First-principles data

C10H5F5Fe (space group P21/m, monoclinic) | HSE06+D3 | calculated band-gap energy 4.73 eV
In2Al4As3P3 (space group P3m1), -1.5% biaxial strain in the (0001) plane | GGA-PBEsol | V/N 22.8 Å³/atom
Ba3Nb2SnO9 (space group P-3m1, trigonal), -1% biaxial strain in the (10-10) plane | LDA | mean density of states in a window of roughly ±0.4 eV centred on EF 0.280 states/eV per atom
Ba3SrFe2O9 (space group P-3m1, trigonal) | WC | max. atomic spin moment ms 2.294 μ_B
Bi2O3 (space group P-421c) | WC | calculated Eg (direct) 1.492 eV [experimental value: band gap 2.58 eV (β, tetragonal)]
K2SrTa2O7 (space group I4/mmm, tetragonal), -3% uniaxial strain along [110], other dimensions held | PET-MAD-S 1.6 (machine-learned potential) | elastic strain energy 10.32 meV per atom | tension-positive uniaxial stress -7.881 GPa
AgLi2IrH6 (space group P-3m1, trigonal), -1% biaxial strain in the (0001) plane | HSE | unit-cell parameter a 4.734 Å | c lattice constant 5.444 Å | density 5.031 g cm⁻³ | mean nearest-neighbour distance 1.792 Å | shortest Li–neighbor distance in the first coordination shell 2.011 Å | maximum distance from Li to its first-shell neighbors 2.011 Å
MoMnTe4 (space group P-3m1, trigonal) | r2SCAN+rVV10 | E_form -0.23 eV/atom
Zr2OsSi2 (space group C2/m, monoclinic), on the lattice of Zr2FeSi2 | r2SCAN+rVV10 | mean density of states in a window of roughly ±0.2 eV centred on EF 0.397 states/eV per atom
CdGe2Br6 (space group C2/m) | LDA | directionally averaged hole effective mass (harmonic mean) 1.308 m₀
Ti6RuTeSe (space group P-6, hexagonal) | r2SCAN+SOC | mean density of states in a window of roughly ±0.4 eV centred on EF 0.877 states/eV per atom
MoVPt2Se8 (space group P2/m, monoclinic) | HSE | mean density of states in a window of roughly ±0.4 eV centred on EF 0.272 states/eV per atom | near-EF spin polarization 44.71 % | max. atomic spin moment ms 1.829 μ_B
Ba2Pd4As3Sb (space group P-4m2, tetragonal) | r2SCAN+SOC | E_form -0.82 eV/atom
Pb7SnSe8 (space group Fm-3m) | MACE-MPA-0 (machine-learned potential) | Voigt–Reuss–Hill shear modulus 21.62 GPa | Hill-averaged Young's modulus 55.74 GPa | C11 98.52 GPa | C12 16.70 GPa | C44 13.70 GPa | Poisson's ratio (Voigt–Reuss–Hill average) 0.289
CdTiSeO6 (space group P-31c) | mBJ | directionally averaged hole effective mass (harmonic mean) 1.826 m₀
Xe (space group P63/mmc, hexagonal) | r2SCAN+D3(BJ) | lowest optical-branch frequency at the BZ center (negative for an imaginary mode) 19.67 1/cm
Cs4MgCdPb2 (space group C2/m) | PET-MAD-S 1.6+D3(BJ) (machine-learned potential) | V/N 47.9 Å³/atom
In2SeS (space group P-6m2, hexagonal) | r2SCAN+D3(BJ) (remark: without LO-TO splitting) | top zone-centre optical mode 281 1/cm
La2MnZnAs2Se2 (space group P-4m2, tetragonal) | TM (remark: not the ground state) | calculated band-gap energy 0.00 eV
Si2GeSn (space group Pmm2, orthorhombic), +3% biaxial strain in the (001) plane | r²SCAN | maximum distance from Ge to its first-shell neighbors 2.624 Å | out-of-plane strain normal to (001) -2.368 %
C6N6O3 (space group P21/c, monoclinic), at 2 GPa | TASK | calculated band-gap energy 4.17 eV
Zn3STe2 (space group P3m1, trigonal) | HSE | me* 0.18 m₀
HfMn2As2 (space group I4/mmm), +0.5% biaxial strain in the (110) plane | MS1 | mean density of states in a window of roughly ±0.2 eV centred on EF 0.725 states/eV per atom
C16H14IN3O2 (space group P1) | HSE06+D3(BJ) (remark: doubtful) | me* 5.16 m₀